Computed values

At the N12 level, an antimony substitutional on tin (Sb$_{\mathrm{Sn}}$) in tetragonal ZrPt$_{6}$Sn (space group #123) (sublattice concentration 1/4) (remark: doubtful: it includes the strain energy of another functional's geometry) shows a substitution energy of 0.91 eV.
According to r2SCAN+rVV10, a palladium substitutional on platinum (Pd$_{\mathrm{Pt}}$) (next to 5 Al and 7 Pt) in orthorhombic Pt$_{5}$Al$_{3}$ (space group #55) (sublattice concentration 1/20) has a substitution energy of 0.04 eV.
At the BEEF-vdW level, an aluminum substitutional on nickel (Al$_{\mathrm{Ni}}$) in rhombohedral Sr$_{3}$NiIrO$_{6}$ (space group #167) (sublattice concentration 1/4) (remark: doubtful: it includes the strain energy of another functional's geometry) shows a substitution energy of -4.93 eV.
At the DFT-HSE06 level, a lithium substitutional on titanium (Li$_{\mathrm{Ti}}$) (next to 9 Pd and 5 Ti) in tetragonal Ti$_{3}$Pd$_{5}$ (space group #123) (sublattice concentration 1/12) shows a substitution energy of 0.58 eV.